Simulation summary

crystal	space group	case	method	E_form [eV]
RbB4CN3	Cmcm, no. 63	V_{N}^0, N-rich	DFT-r2SCAN	7.18